{"compound": "CoCu3", "space_group": "Pm-3m", "method": "MACE-MPA-0 (machine-learned potential)", "bulk modulus [GPa]": 141}
{"compound": "Ta2VSi6", "space_group": "C222", "method": "PBE", "bulk modulus [GPa]": 180}
{"compound": "Ge2SiSn", "space_group": "P-4m2", "method": "PET-MAD-S 1.6 (machine-learned potential)", "bulk modulus [GPa]": 62}
{"compound": "Ge3Pb2SiSn6", "space_group": "C2", "method": "PET-OMat-S (machine-learned potential)", "bulk modulus [GPa]": 39}